When Ti4Nb2C3Sb3 [C2/c] is calculated with r²SCAN, the D(E$_F$) is 0.52 per eV per atom.
We ran r2SCAN+rVV10 on Pt$_2$SbTe$_3$ [P$\bar{3}$m1, No. 164] and found that its D(E$_F$) is 0.32 per eV per atom.